r2SCAN+rVV10 gives BeRbAs (No. 194) a theoretical density of 3.89 g/cc and an atomization energy per atom of 3.09 eV per atom.
HSE predicts that B2AsP (No. 160) has a theoretical band gap of 1.75 eV.